DFT results

Calculations on Pb substituting for Cu at the Σ9 (221)[1-10] symmetric tilt grain boundary in fcc Cu (one Pb atom per 0.39 nm² of boundary, pulled along its normal at 0 K with the lateral lattice held, 80-site bicrystal 5.1 Å across at its narrowest with boundaries 12 Å apart, strain counted from the clean bicrystal's length, tension positive) with PBEsol (remark: not fully relaxed) yield a normal stress σ$_n$ (ε = 21%) of 10.2 GPa.